{"formula": "NaCaAsO₄", "sg": "I4̄", "xc": "PET-OMat-S+D3(BJ) (machine-learned potential)", "lowest optical phonon at the zone centre (negative if imaginary) [cm⁻¹]": 119.5}
{"formula": "NiAu₂Zn", "sg": "Fm3̄m", "xc": "optB88-vdW", "remark": "without LO-TO splitting", "highest zone-center phonon frequency [cm-1]": 185}